{"compound": "Sr2ZnN2", "space_group": "I4/mmm", "system": "Mn on Zn's site", "method": "DFT-HSE06", "donor level (+/0) above Ev [eV]": 0.68, "donor level (+/0) below Ec [eV]": 0.99, "acceptor level (0/−) above Ev [eV]": 0.78, "acceptor level (0/−) below Ec [eV]": 0.89}
{"compound": "tetragonal BeCdSn2As4", "space_group": "I-4", "system": "vacant As site (Va_As)", "method": "r2SCAN+rVV10 with HSE06 band edges", "remark": "further charges may be stable", "0–0 transition energy for electron capture starting from charge state 0 [eV]": 0.53, "Franck–Condon relaxation energy on electron trapping by the 0 charge state [eV]": 0.18, "⟨ħω⟩ (e⁻ capture, initial q = 0) [meV]": 22, "lower bound on the Huang–Rhys factor S for electron capture in charge state 0": 8.1, "configuration-coordinate crossing-point barrier for electron capture by the 0 charge state [eV]": 0.17, "peak emission energy Eem for electron capture at charge 0 (if radiative) [eV]": 0.35}
{"compound": "monoclinic NaSbAt4", "space_group": "C2/m", "method": "r2SCAN+rVV10", "energy of exfoliation [meV/Å²]": 12.9, "exfoliation energy [meV/atom]": 75, "exfoliation energy from a more stable stacking [meV/Å²]": 14.3, "ionisation energy of the monolayer [eV]": 5.97}
{"compound": "rhombohedral Na3Ag3W2O6F6", "space_group": "R-3", "system": "H interstitial (H_i)", "method": "r2SCAN with HSE06 band edges", "transition level (+/−) above Ev [eV]": 2.58, "transition level (+/−) below Ec [eV]": 1.44}